Simulation summary

## wurtzite ZnO(10-10), initially bare, with O replaced by 2 F at 4.5 per nm², recoil ejection of ZnF from the surface, kick along the outward normal to the group ZnF as a whole with ligands that it shared with its neighbours, which has 1 Zn-O, 4 Zn-F and 1 F-Zn bonds to the surface and whose Zn lies 0.88 Å below the highest atom, 1.34 nm² cell at 0 K
r2SCAN molecular dynamics results
remark: not checked against measurements; may be off, as the trajectory didn't conserve energy well
outward kinetic energy left to the ZnF2 once it has escaped (estimated after a recoil of 7.219 eV): 0.22 eV